r2SCAN + spin-orbit coupling run on Ge₂S₃ in Pnma, mobile holes (h⁺) (remark: The undoped crystal's own electrons and holes change the coefficient by 10 μV/K or more up to 10¹⁹ per cm³ at 600 K and up to 10¹⁹ at 900 K, and the second set's often at heavier doping and lower temperature too. Those values, of which some even have their sign reversed, hang on the gap, and on giving electrons and holes the same relaxation time. r2SCAN usually makes a gap too narrow. HSE06 gives these bands a gap of 0.99 eV) finished: highest power factor normalised by the relaxation time at 300 K = 6.8 ×10¹⁰ W/(m K² s), highest power factor normalised by the relaxation time at 600 K = 17 ×10¹⁰ W/(m K² s), highest power factor normalised by the relaxation time at 900 K = 24 ×10¹⁰ W/(m K² s)
r2SCAN + spin-orbit coupling run on MgGa₄O₇ in C2/c, mobile holes (h⁺) finished: highest power factor normalised by the relaxation time at 300 K = 5.8 ×10¹⁰ W/(m K² s), highest power factor normalised by the relaxation time at 600 K = 7.8 ×10¹⁰ W/(m K² s), highest power factor normalised by the relaxation time at 900 K = 8.8 ×10¹⁰ W/(m K² s)
HSE06 + spin-orbit coupling run on TlAlSiO₄ in Pnma, electron transport finished: highest power factor normalised by the relaxation time at 300 K = 3.1 ×10¹⁰ W/(m K² s), highest power factor normalised by the relaxation time at 600 K = 8.4 ×10¹⁰ W/(m K² s), highest power factor normalised by the relaxation time at 900 K = 15 ×10¹⁰ W/(m K² s)
r2SCAN + spin-orbit coupling run on InGaS₃ in Cmc2₁, electron transport finished: highest power factor normalised by the relaxation time at 300 K = 7.7 ×10¹⁰ W/(m K² s), highest power factor normalised by the relaxation time at 600 K = 21 ×10¹⁰ W/(m K² s), highest power factor normalised by the relaxation time at 900 K = 36 ×10¹⁰ W/(m K² s)
HSE06 + spin-orbit coupling run on RbBa₄Sb₃O in I4/mcm, mobile holes (h⁺) finished: highest power factor normalised by the relaxation time at 300 K = 9.2 ×10¹⁰ W/(m K² s), highest power factor normalised by the relaxation time at 600 K = 16 ×10¹⁰ W/(m K² s), highest power factor normalised by the relaxation time at 900 K = 17 ×10¹⁰ W/(m K² s)
r2SCAN + spin-orbit coupling run on barium metatantalate in P3̄1m, mobile holes (h⁺) finished: highest power factor normalised by the relaxation time at 300 K = 8.8 ×10¹⁰ W/(m K² s), highest power factor normalised by the relaxation time at 600 K = 23 ×10¹⁰ W/(m K² s), highest power factor normalised by the relaxation time at 900 K = 32 ×10¹⁰ W/(m K² s)
HSE06 + spin-orbit coupling run on Ag₂GaBO₄ in I4̄, mobile holes (h⁺) finished: highest power factor normalised by the relaxation time at 300 K = 29 ×10¹⁰ W/(m K² s), highest power factor normalised by the relaxation time at 600 K = 35 ×10¹⁰ W/(m K² s), highest power factor normalised by the relaxation time at 900 K = 35 ×10¹⁰ W/(m K² s)
HSE06 + spin-orbit coupling run on ordered In₀.₅Al₀.₅As in R3m, electron transport finished: highest power factor normalised by the relaxation time at 300 K = 5.7 ×10¹⁰ W/(m K² s), highest power factor normalised by the relaxation time at 600 K = 21 ×10¹⁰ W/(m K² s), highest power factor normalised by the relaxation time at 900 K = 45 ×10¹⁰ W/(m K² s)
r2SCAN + spin-orbit coupling run on C₃H₄KN₇O in P2₁, mobile holes (h⁺) (remark: The holes are so heavy that they may hop rather than move in bands, which the calculation assumes) finished: highest power factor normalised by the relaxation time at 300 K = 7.0 ×10¹⁰ W/(m K² s), highest power factor normalised by the relaxation time at 600 K = 9.4 ×10¹⁰ W/(m K² s), highest power factor normalised by the relaxation time at 900 K = 9.8 ×10¹⁰ W/(m K² s)
HSE06 + spin-orbit coupling run on C₁₄H₂₆CdN₂O₁₂ in P1̄, electron transport (remark: The electrons are so heavy that they may hop rather than move in bands, which the calculation assumes) finished: highest power factor normalised by the relaxation time at 300 K = 6.1 ×10¹⁰ W/(m K² s), highest power factor normalised by the relaxation time at 600 K = 6.4 ×10¹⁰ W/(m K² s), highest power factor normalised by the relaxation time at 900 K = 5.3 ×10¹⁰ W/(m K² s)
r2SCAN + spin-orbit coupling run on Li₂P₂S₆ in C2/m, mobile holes (h⁺) finished: highest power factor normalised by the relaxation time at 300 K = 15 ×10¹⁰ W/(m K² s), highest power factor normalised by the relaxation time at 600 K = 35 ×10¹⁰ W/(m K² s), highest power factor normalised by the relaxation time at 900 K = 46 ×10¹⁰ W/(m K² s)
r2SCAN + spin-orbit coupling run on Sr3Zn2P4 in C2/m, holes (remark: The undoped crystal's own electrons and holes change the coefficient by 10 μV/K or more up to 10²⁰ per cm³ at 300 K, up to 10²⁰ at 600 K and up to 10²⁰ at 900 K, and the second set's often at heavier doping and lower temperature too. Those values, of which some even have their sign reversed, hang on the overlap, and on giving electrons and holes the same relaxation time. r2SCAN can close a real gap. HSE06 gives these bands a gap of 0.26 eV) finished: highest power factor normalised by the relaxation time at 300 K = 3.2 ×10¹⁰ W/(m K² s), highest power factor normalised by the relaxation time at 600 K = 6.4 ×10¹⁰ W/(m K² s), highest power factor normalised by the relaxation time at 900 K = 8.5 ×10¹⁰ W/(m K² s)
r2SCAN + spin-orbit coupling run on ZnSbF7 in Imma, electrons finished: highest power factor normalised by the relaxation time at 300 K = 3.6 ×10¹⁰ W/(m K² s), highest power factor normalised by the relaxation time at 600 K = 9.6 ×10¹⁰ W/(m K² s), highest power factor normalised by the relaxation time at 900 K = 17 ×10¹⁰ W/(m K² s)
HSE06 + spin-orbit coupling run on In₂SnS in I4̄2d, electron transport finished: highest power factor normalised by the relaxation time at 300 K = 0.72 ×10¹⁰ W/(m K² s), highest power factor normalised by the relaxation time at 600 K = 2.0 ×10¹⁰ W/(m K² s), highest power factor normalised by the relaxation time at 900 K = 3.8 ×10¹⁰ W/(m K² s)
HSE06 + spin-orbit coupling run on Cu₂CdSiSe₄ in I4̄2m, electron transport finished: maximum PF/τ at 900 K with a Seebeck coefficient of at least 100 μV/K in magnitude = 7.4 ×10¹⁰ W/(m K² s)
HSE06 + spin-orbit coupling run on Ga₂Ge₂O₇ in C2/m, mobile holes (h⁺) finished: highest power factor normalised by the relaxation time at 300 K = 24 ×10¹⁰ W/(m K² s), highest power factor normalised by the relaxation time at 600 K = 37 ×10¹⁰ W/(m K² s), highest power factor normalised by the relaxation time at 900 K = 36 ×10¹⁰ W/(m K² s)